Formula, System, Method, Remark, Result
bare Ir(111), "Cl atom (bonded to B) of intact adsorbed BCl3, coverage 0.98 per nm²", RPBE ΔSCF on r²SCAN+rVV10 geometries, "its lab check passed, but had no case like this; at best metastable, as a reacted form is lower", Cl 2p3/2 core-level binding energy relative to EF (calibrated against one experimental peak) 198.56 eV
H-capped 4H-SiC(11-20), "neutral Sn atom on Si's site, periodic cell with a 1.07 nm² cross section", r²SCAN+rVV10, -, mean length of the Sn atom's bonds to the host (in the top atomic layer) 2.74 Å; mean length of the Sn atom's bonds to the host (in the second atomic layer) 2.11 Å; mean length of the Sn atom's bonds to the host (in the third atomic layer) 2.10 Å; mean length of the Sn atom's bonds to the host (in the fourth atomic layer) 2.09 Å; mean length of the Sn atom's bonds to the host (in the fifth atomic layer) 2.09 Å
bare wurtzite ZnO(10-10), "ordered monolayer of the phosphonic acid C8H19O3P (R-PO(OH)2 → RPO3H* + H*, R = octyl, H* on a surface anion), 2-molecule cell, 2.39 molecules/nm²", BEEF-vdW on rev-vdW-DF2 geometries, "this kind of calculation missed its lab check; such changes were mostly too negative; protons moved, so the layer isn't quite the equation's product", "work function change upon coating (vacuum level shift, no band bending) 0.00 eV"
O vacancy near the amorphous HfO2/amorphous InGa3Zn2O8 interface, "5.8 Å into the amorphous HfO2 from interface 1, total charge +1, reaction: H in the O vacancy → the vacancy + H on a nearby anion", DFT-HSE06, one path at one site in one model; may include a change elsewhere in the stack; not checked against measurements, "Ea,fwd 2.62 eV"